First-principles data

(21-31) twin boundary in hcp Ru with S solute, substitutional at the most open Ru site, one solute per 0.93 nm²; r2SCAN (remark: this method missed its lab check); segregation energy from a substitutional site in bulk Ru (negative if bound) -2.00 eV
interfacial Al at coincident Ru(0001)/TiN(001), on the most open Ru position, 1 solute per 1.01 nm², 16:11 surface-cell ratio, 4.3° in-plane rotation, TiN under 3.1% and -0.2% strain; r2SCAN (remark: not checked against measurements; an idealized interface, with no sites tried inside the TiN); segregation energy from a substitutional site in bulk Ru (negative if bound) -0.48 eV